Calculated properties

When P63mc GaN(10-10) on P63/mmc MoTe2(0001) is calculated with r2SCAN+rVV10, the work of separation (WoS) is 0.489 J m⁻², the shortest interatomic distance across the interface is 3.28 angstrom and the interface dipole Δ is 0.257 eV.